Calculated properties

Formula, Space group, System, Theory, Result
Cu2CdGeSe2Te2, #42, -, PET-OMAD-S (machine-learned potential), volume 25.3 Å³/atom
TaNi7, I4/mmm, on the lattice of TaPd7, PBEsol+SOC, "density of states within about 0.2 eV of the Fermi level 1.462 states/eV per atom; largest spin moment on one atom 0.516 μB; largest orbital moment on one atom, in size 0.076 μB"